First-principles data

1. LiCuBi [F-43m]: PBEsol (remark: without LO-TO splitting) highest optical phonon frequency at Γ 314 cm^-1